Simulation summary

Task: estimate the HSE06 result for interstitial H near the interface of Al2O3 on In-terminated InP(001) (4.4 Å into the amorphous Al2O3 from interface 1, the upper cation-terminated (001) face of InP against Al2O3, bonded to 1 O at charge +1, bonded to 2 Al at charge -1) (remark: one site in one model; a metastable level; this method missed its lab check; includes rebonding).
Answer: configuration-coordinate difference ΔQ between the 0 and -1 charge states 5.3 amu^½ Å

Q: What does HISS give for iron substituting for aluminum in rhombohedral lanthanum aluminate (net spin 3 μB at charge +2 and 2 μB at charge +1) (remark: the spin is unsure)?
A: The configuration-coordinate difference ΔQ between the q = +2 and q = +1 equilibrium geometries is 1.52 amu^½ Å and the ΔR_max between charge states +2 and +1 is 0.06 Å.

Q: What does HISS give for a defect pair of a vacant oxygen site and yttrium substituting for zirconium in HZO (HfZrO4) (Pc, No. 7) (on the O site with 1 Hf + 2 Zr neighbours at a mean 2.11 Å, net spin 1 μB at charge +2 and 0 μB at charge +1)?
A: The configuration-coordinate difference ΔQ between the q = +2 and q = +1 equilibrium geometries is 3.34 amu^½ Å and the ΔR_max between charge states +2 and +1 is 0.16 Å.

Q: What does DD-r²SCAN give for a defect pair of a hydrogen interstitial defect and nitrogen substituting for oxygen in β-gallium oxide (on the O site with 3 Ga neighbours at a mean 1.87 Å, net spin 1 μB at charge +1 and 0 μB at charge 0, in a metastable form at charge 0) (remark: one charge is never the lowest (negative U))?
A: The configuration-coordinate difference ΔQ between the q = +1 and q = 0 equilibrium geometries is 2.01 amu^½ Å and the ΔR_max between charge states +1 and 0 is 0.18 Å.